Calculated properties

Crystal	Space group	Method	Remark	Result
orthorhombic PtSi(101) surface	Pnma	DFT-r2SCAN	-	surface energy 1.40 J/m²
Sr3Ge2O7	I4/mmm	the Bethe-Salpeter equation for an X-ray absorption spectrum (on r2SCAN's bands)	at one of O's 3 sites	cross-section at the first peak of the O K edge by the Bethe-Salpeter equation 1.13 Mb
TiCu2P	I4_1/amd	DFT-r2SCAN	-	density 6.73 g/cm³; energy above competing phases 27 meV/atom; cohesive energy 4.60 eV/atom; states at Fermi level 0.50 per eV per atom
AgPS	Pnma	an optimally tuned hybrid (PBE-based, with a spin-orbit correction)	-	calculated excess of the least direct gap over the band gap, by the optimally tuned hybrid 0.21 eV